Q: What does r²SCAN+D3(BJ) give for a sheet of Sb2S3 [P-1] (1 layer)?
A: The hole mass (harmonic mean over directions) is 1.141 m_e.